Calculated properties

* amorphous Ga-Zn mixed oxide with a molar Ga-to-Zn ratio of 2:1, O atom (neighbours Ga at 1.89 Å (which has 3 O), Ga at 1.89 Å (4 O), Zn at 1.95 Å (4 O); 3.06 Å from the defect) at an O vacancy (charge 0; the missing O was bonded to 3 Ga; nearest metals Ga at 1.3 Å, Ga at 1.8 Å, Ga at 2.9 Å, Zn at 3.4 Å and Ga at 3.5 Å), 1 eV broadening, energy scale calibrated to ZnO's measured peak: r2SCAN with a full core hole (remark: not checked against measurements; a learned potential made the glass; includes a lasting rearrangement of the glass) O K-edge XAS peak cross-section (1st of 4 peaks) 1.05 Mb, σ_peak (O K-edge, 2nd of 4 peaks) 1.17 Mb, oxygen K-edge X-ray absorption cross section at peak 3 of 4 0.40 Mb, oxygen K-edge X-ray absorption cross section at peak 4 of 4 0.41 Mb
* low-density non-crystalline InGaZnO4 (mass density 5.24 g/cm³), O atom (neighbours Ga at 1.84 Å (which has 4 O), In at 2.08 Å (5 O), In at 2.18 Å (5 O)), defect-free, quenched sample 6, 1 eV broadening, energy scale calibrated to ZnO's measured peak: r2SCAN with a full core hole (remark: not checked against measurements; a learned potential made the glass) O K-edge XAS peak cross-section (1st of 3 peaks) 1.08 Mb, σ_peak (O K-edge, 2nd of 3 peaks) 1.10 Mb, oxygen K-edge X-ray absorption cross section at peak 3 of 3 0.47 Mb
* amorphous Ga-Zn mixed oxide with a molar Ga-to-Zn ratio of 1:2, O atom (neighbours Ga at 1.81 Å (which has 4 O), Ga at 1.83 Å (4 O), Zn at 2.01 Å (4 O)), defect-free, quenched sample 3, 1 eV broadening, energy scale calibrated to ZnO's measured peak: r2SCAN with half a core hole (remark: not checked against measurements; a learned potential made the glass) O K-edge XAS peak cross-section (1st of 2 peaks) 1.17 Mb, σ_peak (O K-edge, 2nd of 2 peaks) 1.14 Mb
* amorphous In-Zn mixed oxide with a molar In-to-Zn ratio of 1:5, O atom (neighbours Zn at 1.94 Å (which has 4 O), Zn at 1.96 Å (4 O), Zn at 1.96 Å (4 O), Zn at 2.03 Å (5 O)), defect-free, quenched sample 5, 1 eV broadening, energy scale calibrated to ZnO's measured peak: r2SCAN with a full core hole (remark: not checked against measurements; a learned potential made the glass) O K-edge XAS peak cross-section (1st of 3 peaks) 1.13 Mb, σ_peak (O K-edge, 2nd of 3 peaks) 1.06 Mb, oxygen K-edge X-ray absorption cross section at peak 3 of 3 0.49 Mb